Formula  Space group  System  Theory  Result
Zn5PdLa6  Cmmm, no. 65  -  DFT (r2SCAN)  bulk modulus 53 GPa
Cu2GeSe4  I-42m  -  hybrid DFT (HSE06)  calculated band gap 0.0 eV
ordered Cd0.5Zn0.5Se  R3m, no. 160  -  r2SCAN+rVV10  distance to the next valence band 0.00 eV
C32H30N2O8  P1, no. 1  -  r2SCAN + spin-orbit coupling  valence spin splitting 0.00 meV; conduction spin splitting 0.00 meV
GaIr2MgBa2  Ibam, no. 72  iridium-193 Mössbauer spectra  DFT (r2SCAN)  isomer shift against Ir metal (Ir) 1.52 mm/s
GaCo4La  P-6m2, no. 187  -  DFT (r2SCAN)  electrons per atom (filled shells, La 5d) 2.5; band centre from the Fermi level (filled shells, La 5d) -2.71 eV; electrons per atom (filled shells, La 4f) 0.2; band centre from the Fermi level (filled shells, La 4f) -1.90 eV; electrons per atom (filled shells, Co 3d) 7.8; band centre from the Fermi level (filled shells, Co 3d) -2.42 eV
MgMo2Ir3  P4/mmm  -  DFT (r2SCAN)  mean Bader basin volume (Mg) 5.0 Å³; mean Bader basin volume (Mo) 12.4 Å³; mean Bader basin volume (Ir) 19.7 Å³
FeK2CsCl5  I4/mcm, no. 140  -  r2SCAN+U+rVV10  net magnetic moment 0.0 μB/atom
Ca2LaAu3  P4/mmm  -  DFT (r2SCAN)  mean Bader basin volume (Ca) 14.1 Å³; mean Bader basin volume (La) 21.9 Å³; mean Bader basin volume (Au) 32.7 Å³
CsMgMoCl6  P312  -  r2SCAN+U+rVV10  site moments (Mo) 2.16 μB
CuMgF5  P21/c  -  DFT (r2SCAN)  mean electron effective mass 8.00 m_e
RhCuAg2Cl6  P1, no. 1  -  r2SCAN+rVV10  hole mass (along [110]) 3.6 m_e; hole mass (at 20° from [101]) 4.7 m_e; hole mass (at 16° from [1−1−1]) 6.5 m_e